DFT results

| Compound | Space group | System | Method | Theoretical minimum vertical band gap [eV] |
|---|---|---|---|---|
| TiHfN₂O | I4mm | -1.6% (110) biaxial strain | HSE12 | 2.683 |